Simulation summary

Calculations on Sn substituting for Cu at the (101)[010] symmetric tilt grain boundary in θ-CuAl2 (1.08 solute atoms per nm²) with RPBE (remark: not checked against measurements; a lower structure of the clean boundary exists) yield a minimum E_seg with respect to an equivalent bulk CuAl₂ site (negative if bound) of -0.35 eV.